Within PBE segregation energy in McLean's isotherm, silver alloyed with 0.18% calcium and having 80 nm grains with Σ5(310) boundaries is found to have a solute concentration within the grains of 0.016 at%. GaN: GaN with 1 C and 1 Mg added, and 2 Ga and 1 N removed, in charge state −2, structure 432fb5 was studied in PBEsol, where its total energy change from the initial state equals -1.10 eV. A (011) slab of ZrPS in #71 was studied in DFT (PBE), where its surface energy per unit area equals 0.60 J m⁻². RaBaPtTe in #216 was studied in r2SCAN meta-GGA, where its magnetization M equals 0.00 μ_B/atom. TlGaF6 in #149 was studied in r2SCAN, averaged at 300 K, where its avg. m_h* equals 3.43 m_0. F (CN = 3) neighboring Sc in the HfO2 lattice with Δμ(O) set to −2.8 eV was studied in r2SCAN (Freysoldt), where its ionic relaxation energy for the first excess electron equals 0.000 eV, its optical depth of the first trapped electron equals 0.000 eV and its binding energy equals 0.537 eV. Within DFT (PBE), NC–Si–S–Si–F dimers at +1.5% strain is found to have a strain and steric energy of 0.62 eV per dimer. Pb4Sc16O19F18 in C2 was studied in HSE06+D3, where its magnetization M equals 0.00 μ_B/atom. Within r2SCAN meta-GGA, Li2Sr3Ni3P2 in #166 is found to have a volume per atom of 20.3 Å3/atom. A (011) slab of YPS4 in #2 was studied in r2SCAN+rVV10, where its surface energy per unit area equals 0.21 J m⁻². Within r2SCAN meta-GGA, SrGaSnH in #156 is found to have a theoretical density of 5.20 g/cm^3, a formation energy ΔE_cp relative to the most competing phases of -9 meV/atom and a cohesive energy of the solid of 3.11 eV/atom. Within r2SCAN meta-GGA, GdAlO3 perovskite in Pnma is found to have a largest atomic magnetic moment of 6.86 Bohr magnetons, a magnetization of 0.00 T and an E(lowest non-FM order) − E(FM) of -2 meV per magnetic atom. As measured, it has an ordered moment of 6.1 μB (for Gd, below 0.83 of the Néel temperature, neutron diffraction).